Computed values

rhombohedral Al₂O₃(0001) on a Nb(111) substrate was studied in r2SCAN+rVV10 (remark: this method missed its lab check), where its normal component of the film's electronic dielectric tensor equals 3.09.
AlF₃(11-20) on a 1L-WSe₂ substrate was studied in r2SCAN+rVV10 (remark: this method missed its lab check), where its normal component of the film's electronic dielectric tensor equals 1.98.
Fm-3m ZrO2(111) on monolayer WS2 was studied in r2SCAN+rVV10 (remark: this method missed its lab check), where its normal component of the film's electronic dielectric tensor equals 5.34.
P42/mnm TiO2(100), distorted by relaxation, on Fm-3m TiC(100) was studied in r2SCAN+rVV10 (remark: carriers leaked into the film; this method missed its lab check), where its normal component of the film's electronic dielectric tensor equals 6.49.
LaOBr(001) on a WC(10-10) substrate was studied in r2SCAN+rVV10 (remark: this method missed its lab check), where its normal component of the film's electronic dielectric tensor equals 4.27.
LaYO₃(110) on a 1L-WSe₂ substrate was studied in r2SCAN+rVV10 (remark: this method missed its lab check), where its normal component of the film's electronic dielectric tensor equals 4.25.
Si₂N₂O(110) on a Mo(100) substrate was studied in r2SCAN+rVV10 (remark: this method missed its lab check), where its normal component of the film's electronic dielectric tensor equals 3.20.
Within r2SCAN+rVV10, YAlO₃(100) on an Ag(110) substrate (remark: this method missed its lab check) is found to have a normal component of the film's electronic dielectric tensor of 3.88.
P41212 SiO2(100) on Pm-3m NiAl(110) was studied in r2SCAN+rVV10 (remark: this method missed its lab check), where its normal component of the film's electronic dielectric tensor equals 2.27.
AlF₃(11-20) on a NiAl(110) substrate was studied in r2SCAN+rVV10 (remark: this method missed its lab check), where its normal component of the film's electronic dielectric tensor equals 1.98.
Within r2SCAN+rVV10, cubic ZrO₂(110) (distorted by relaxation) on an Au(110) substrate (remark: this method missed its lab check) is found to have a normal component of the film's electronic dielectric tensor of 5.02.
Within r2SCAN+rVV10, ScAlN₂(110) on a Mo(110) substrate (remark: this method missed its lab check) is found to have a normal component of the film's electronic dielectric tensor of 5.37.
R-3c LaAlO3(01-12) on Im-3m Ta(100) was studied in r2SCAN+rVV10 (remark: this method missed its lab check), where its normal component of the film's electronic dielectric tensor equals 4.44.
Within r2SCAN+rVV10, Lu₂O₃(110) on a Ta(110) substrate (remark: this method missed its lab check) is found to have a normal component of the film's electronic dielectric tensor of 3.93.
P21 HfZrO4(10-2) on P4/mmm TiAl(101) was studied in r2SCAN+rVV10 (remark: this method missed its lab check), where its normal component of the film's electronic dielectric tensor equals 4.85.
Within r2SCAN+rVV10, trigonal Si₃N₄(10-10) on a Nb(110) substrate (remark: this method missed its lab check) is found to have a normal component of the film's electronic dielectric tensor of 4.07.
Within r2SCAN+rVV10, MgF₂(110) on a cubic NbN(100) substrate (remark: this method missed its lab check) is found to have a normal component of the film's electronic dielectric tensor of 1.96.
Within r2SCAN+rVV10, TeO₂(101) on a Pd(110) substrate (remark: this method missed its lab check) is found to have a normal component of the film's electronic dielectric tensor of 5.24.
PbZrO₃(001) (distorted by relaxation) on an Al(100) substrate was studied in r2SCAN+rVV10 (remark: carriers leaked into the film; this method missed its lab check), where its normal component of the film's electronic dielectric tensor equals 5.77.
ferroelectric orthorhombic ZrO₂(210) on a Mo₂N(101) substrate, which rearranged was studied in r2SCAN+rVV10 (remark: this method missed its lab check), where its normal component of the film's electronic dielectric tensor equals 5.01.
Within r2SCAN+rVV10, MgF₂(110) on a graphene substrate (remark: this method missed its lab check) is found to have a normal component of the film's electronic dielectric tensor of 1.96.
trigonal La₂O₃(0001) on a Rh(111) substrate was studied in r2SCAN+rVV10 (remark: this method missed its lab check), where its normal component of the film's electronic dielectric tensor equals 4.42.
Fm-3m BaF2(111) on Fm-3m Cu(111) was studied in r2SCAN+rVV10 (remark: this method missed its lab check), where its normal component of the film's electronic dielectric tensor equals 2.30.
Within r2SCAN+rVV10, tetragonal HfO₂(001) (distorted by relaxation) on a cubic NbN(100) substrate (remark: this method missed its lab check) is found to have a normal component of the film's electronic dielectric tensor of 4.62.
P63mc BeO(11-20) on Im-3m Mo(100) was studied in r2SCAN+rVV10 (remark: this method missed its lab check), where its normal component of the film's electronic dielectric tensor equals 2.95.
Within r2SCAN+rVV10, YOF(0001) on a phosphorene substrate (remark: this method missed its lab check) is found to have a normal component of the film's electronic dielectric tensor of 3.11.
R-3m YOF(0001) on graphene was studied in r2SCAN+rVV10 (remark: this method missed its lab check), where its normal component of the film's electronic dielectric tensor equals 3.11.
P63/mmc BN(0001) on I4/mmm WSi2(110) was studied in r2SCAN+rVV10 (remark: this method missed its lab check), where its normal component of the film's electronic dielectric tensor equals 2.73.
Lu₂O₃(110) on a Nb(110) substrate was studied in r2SCAN+rVV10 (remark: this method missed its lab check), where its normal component of the film's electronic dielectric tensor equals 3.95.
Within r2SCAN+rVV10, Fd-3m ZnGa2O4(110) on Fm-3m Ni(110) (remark: this method missed its lab check) is found to have a normal component of the film's electronic dielectric tensor of 3.90.
Within r2SCAN+rVV10, HfSiO₄(110) on a Ti(10-10) substrate (remark: this method missed its lab check) is found to have a normal component of the film's electronic dielectric tensor of 3.67.
Within r2SCAN+rVV10, CaZrO₃(001) on a Ta(110) substrate (remark: this method missed its lab check) is found to have a normal component of the film's electronic dielectric tensor of 4.29.